Simulation summary

[r2SCAN+rVV10] Mn2Ga2S5 (P-3m1, trigonal): formation energy = -0.94 eV per atom
[r2SCAN+rVV10] RbKZn2P2 (P-3m1, trigonal): formation energy = -0.57 eV per atom
[r2SCAN] CaSc3Al8 (R3m, rhombohedral): formation energy = -0.46 eV per atom
[r2SCAN+rVV10] Y4SbSe3 (I4/mmm): formation energy = -1.87 eV per atom
[r2SCAN+U] AgCuMnF6 (P42nm): formation energy = -2.07 eV per atom
[r2SCAN+rVV10] ThI3Cl (C2/m, monoclinic): formation energy = -1.64 eV per atom
[r2SCAN] MgO (Ibam, orthorhombic): formation energy = -2.87 eV per atom [experiment: MgO (Fm-3m): formation enthalpy = -602 kJ/mol (298 K)]
[r2SCAN] Ni3InSnSe2 (R-3m, rhombohedral): formation energy = -0.33 eV per atom
[r2SCAN+rVV10] TlAsI4 (C2/c): formation energy = -0.30 eV per atom
[r2SCAN] HgPaF6 (Fm-3m, cubic): formation energy = -3.19 eV per atom
[r2SCAN] MnCoB2 (Pmn2_1, orthorhombic): formation energy = -0.34 eV per atom
[r2SCAN+U] CdCoP4O12 (C2/c, monoclinic): formation energy = -2.25 eV per atom
[r2SCAN] YCu3Pt4O12 (Im-3, cubic): formation energy = -1.01 eV per atom
[r2SCAN+rVV10] SnHCl3 (P2_1/c, monoclinic): formation energy = -0.95 eV per atom
[r2SCAN] Mo2Pd9Cu (P4/mmm, tetragonal): formation energy = -0.03 eV per atom
[r2SCAN+U] Ba3AgFe2O9 (P-3m1, trigonal): formation energy = -1.88 eV per atom
[r2SCAN+rVV10] FrHBrCl (Pm, monoclinic): formation energy = -1.29 eV per atom
[r2SCAN+rVV10] Cs3Ca2Br3Cl4 (Immm, orthorhombic): formation energy = -2.44 eV per atom
[r2SCAN] Mg6RuGa2 (P-62m, hexagonal): formation energy = -0.10 eV per atom
[r2SCAN] SrCo2AsP (I4mm, tetragonal): formation energy = -0.73 eV per atom
[r2SCAN] Sm2Zn6Ge3 (P-62m, hexagonal): formation energy = -0.48 eV per atom
[r2SCAN] Y4InAl3 (P4/mmm, tetragonal): formation energy = -0.48 eV per atom
[r2SCAN] MgZrCu (I4mm): formation energy = -0.03 eV per atom
[r2SCAN+rVV10] NaLaCdBr6 (P-31c, trigonal): formation energy = -1.71 eV per atom
[r2SCAN+U+rVV10] KCuRhBr6 (C2, monoclinic): formation energy = -0.78 eV per atom
[r2SCAN] Pt2MnSi (Cmcm, orthorhombic): formation energy = -0.73 eV per atom
[r2SCAN+rVV10] K3CdO (Cm, monoclinic): formation energy = -0.66 eV per atom
[r2SCAN+rVV10] Rb2PbHBr5 (Cmc2_1, orthorhombic): formation energy = -1.29 eV per atom
[r2SCAN] RbPbO2 (P-1, triclinic): formation energy = -1.33 eV per atom
[r2SCAN] CaMgPd2Ge2 (P-3m1, trigonal): formation energy = -0.69 eV per atom
[r2SCAN] NaSi2N3 (Cmc2_1, orthorhombic): formation energy = -1.22 eV per atom
[r2SCAN] La2Mn2O3Se2 (I4/mmm, tetragonal): formation energy = -2.54 eV per atom